First-principles data

When a Si atom (in C8H11O2Si; bonded to 2 O and C, and to Si of the surface) of the adsorbed product of the step Si-H* + SiPh(OMe)3 → Si-SiPh(OMe)2* + MeOH on Si(100)-(2×1) with two H atoms per dimer, one at each end (θ = 0.85 nm⁻²) is calculated with r²SCAN+rVV10 (remark: the product may have lower forms), the Si-O bond distance is 1.64 Å, the Si-C bond distance is 1.86 Å, the Si–Si bond length to the surface is 2.35 Å and the vertical distance above the highest heavy atom of the adsorbate-free surface is 2.2 Å.